Calculated properties

compound  system  method  remark  result
W (110), bare  reaction EtI → C2H5* + I* (EtI = iodoethane), 10 Pa gas pressure, 1.13 nm² cell  transition-state theory on r2SCAN+rVV10  this method missed its lab check on sticking probabilities; with estimated vibrations  Arrhenius Ea of the reaction from the adsorbed state at 250 °C 0.16 eV; base-10 logarithm of the Arrhenius A factor for reaction from the adsorbed precursor state in s⁻¹ at 250 °C 13.6; common logarithm of the forward reaction rate coefficient (per second, from the adsorbed state) at 250 °C 12.1; log kb (base 10, backward reaction, s⁻¹) at 250 °C -9.3; log10 of the reaction probability per surface collision at 250 °C 0.0
a-Si₃N₄ with an areal density of 4.3 per nm² for NH₂ and 4.3 per nm² for NH  reaction phenol → OPh* + H* (by O-H scission, opening one of the surface's Si-N bonds), 10 Pa gas pressure, 1.16 nm² cell  transition-state theory on optB88-vdW//r2SCAN+rVV10  r2SCAN+rVV10 missed its lab check on sticking probabilities; its edge-sharing tetrahedra may be unusually reactive; one patch of a glass that a learned potential made; the slab has a lower form  Arrhenius Ea of the reaction from the adsorbed state at 250 °C 1.18 eV; common logarithm of the forward reaction rate coefficient (per second, from the adsorbed state) at 250 °C 1.3; log kb (base 10, backward reaction, s⁻¹) at 250 °C -2.1; log10 of the gross forward rate per site in s⁻¹ at 250 °C, not corrected for the reverse reaction -1.8
amorphous SiO2 with 4.1 OH per nm²  reaction O-H* + MoO2Cl2 → O-MoO2Cl* + HCl at a full inhibitor layer of 1,3-diisopropylimidazol-2-ylidene (bound by IiPr + H* → C9H17N2*; 0.7 per nm²), 1.45 nm² cell, gas at 10 Pa  transition-state theory on ωB97M-V//r2SCAN+rVV10  not checked against measurements; from a constrained structure, not a true saddle; one patch of a glass that a learned potential made; the slab has a lower form; with estimated vibrations  Arrhenius Ea of the reaction from the adsorbed state at 400 °C 1.07 eV; common logarithm of the forward reaction rate coefficient (per second, from the adsorbed state) at 400 °C 5.2; log10 of the reaction probability per surface collision at 400 °C -0.4
Ru (0001), bare  reaction Ru(chd)(CO)3 → Ru(chd)(CO)2* + CO* (Ru(chd)(CO)3 = tricarbonyl(1,3-cyclohexadiene)ruthenium) at a full inhibitor layer of (dimethylamino)trimethylsilane (bound by SiMe3(NMe2) → SiC5H14N* + ½ H2; 1.9 per nm²), 10 Pa gas pressure, 1.57 nm² cell  transition-state theory on rev-vdW-DF2//r2SCAN+rVV10  not checked against measurements; from a constrained structure, not a true saddle; the inhibitors move aside, over an unknown barrier; the rate leaves out the wait in a deeper state, so may be far too fast; the top may be a constrained point on the way into the layer; with estimated vibrations  Arrhenius Ea of the reaction from the adsorbed state at 250 °C 0.10 eV; common logarithm of the forward reaction rate coefficient (per second, from the adsorbed state) at 250 °C 11.1; log kb (base 10, backward reaction, s⁻¹) at 250 °C -9.3; log10 of the reaction probability per surface collision at 250 °C -4.5
amorphous HfO2 with 6.7 OH per nm²  reaction O-H* + HfCl4 → O-HfCl3* + HCl at a full inhibitor layer of aniline (bound by aniline + OH* → C6H6N* + H2O; 4.2 per nm²), 1.19 nm² cell, gas at 10 Pa  transition-state theory on r2SCAN+rVV10  not checked against measurements; one patch of a glass that a learned potential made; with estimated vibrations  Arrhenius Ea of the reaction from the adsorbed state at 250 °C 1.15 eV; base-10 logarithm of the Arrhenius A factor for reaction from the adsorbed precursor state in s⁻¹ at 250 °C 13.1; common logarithm of the forward reaction rate coefficient (per second, from the adsorbed state) at 250 °C 2.0; log kb (base 10, backward reaction, s⁻¹) at 250 °C -1.0; Arrhenius activation energy for desorption of the gaseous product at 250 °C 0.18 eV; log10 of the prefactor of desorption of the gaseous product in s⁻¹ at 250 °C 14.2
Cu (111), bare  reaction RuO4 → RuO4* (between the inhibitors) at a full inhibitor layer of 1,2,4-triazole (bound by triazole → C2H2N3* + ½ H2; 5.4 per nm²), 10 Pa gas pressure, 1.48 nm² cell  transition-state theory on r2SCAN+rVV10  not checked against measurements; from a constrained structure, not a true saddle; the inhibitors move aside, over an unknown barrier; the top may be a constrained point on the way into the layer; with estimated vibrations  Arrhenius Ea of the reaction from the adsorbed state at 250 °C 0.26 eV; base-10 logarithm of the Arrhenius A factor for reaction from the adsorbed precursor state in s⁻¹ at 250 °C 12.1; common logarithm of the forward reaction rate coefficient (per second, from the adsorbed state) at 250 °C 9.6; log10 of the reaction probability per surface collision at 250 °C -2.3
bare amorphous Al₂O₃ surface  reaction SiMe3(NMe2) → SiMe3* + NMe2* (SiMe3(NMe2) = (dimethylamino)trimethylsilane), 10 Pa gas pressure, 1.11 nm² cell  transition-state theory on r2SCAN+rVV10  this method missed its lab check on sticking probabilities; one patch of a glass that a learned potential made  Arrhenius Ea of the reaction from the adsorbed state at 250 °C 0.40 eV; base-10 logarithm of the Arrhenius A factor for reaction from the adsorbed precursor state in s⁻¹ at 250 °C 12.1; common logarithm of the forward reaction rate coefficient (per second, from the adsorbed state) at 250 °C 8.3; log kb (base 10, backward reaction, s⁻¹) at 250 °C 4.7; log10 of the gross forward rate per site in s⁻¹ at 250 °C, not corrected for the reverse reaction 4.3
amorphous Ta₂O₅ surface bearing 4.7 OH groups per nm²  reaction O-H* + Ru(tmm)(CO)3 → O-Ru(CO)3(tmm·H)* (Ru(tmm)(CO)3 = tricarbonyl(trimethylenemethane)ruthenium) at a full inhibitor layer of ethanol (bound by EtOH + OH* → C2H5O* + H2O; 4.7 per nm²), less one molecule per cell,, 10 Pa gas pressure, 1.27 nm² cell  transition-state theory on optB88-vdW//r2SCAN+rVV10  not checked against measurements; one patch of a glass that a learned potential made; the slab has a lower form; with estimated vibrations  Arrhenius Ea of the reaction from the adsorbed state at 250 °C 1.15 eV; common logarithm of the forward reaction rate coefficient (per second, from the adsorbed state) at 250 °C 1.2; log kb (base 10, backward reaction, s⁻¹) at 250 °C 0.5; log10 of the gross forward rate per site in s⁻¹ at 250 °C, not corrected for the reverse reaction -5.5
hydroxylated monoclinic ZrO2(-111), with 4.5 bridging OH per nm²  reaction [C4H8O]H* + Hf(NMe2)4 → [C4H8O]Hf(NMe2)3* + HNMe2 (Hf(NMe2)4 = tetrakis(dimethylamido)hafnium) at a full inhibitor layer of butanal (bound by butanal + H* → C4H9O*; 3.0 per nm²), 1.33 nm² cell, gas at 10 Pa  transition-state theory on ωB97M-V//r2SCAN+rVV10  not checked against measurements; from a constrained structure, not a true saddle; the top may be a constrained point on the way into the layer; with estimated vibrations  Arrhenius Ea of the reaction from the adsorbed state at 250 °C 0.66 eV; common logarithm of the forward reaction rate coefficient (per second, from the adsorbed state) at 250 °C 1.4; log kb (base 10, backward reaction, s⁻¹) at 250 °C 3.3; log10 of the reaction probability per surface collision at 250 °C -9.9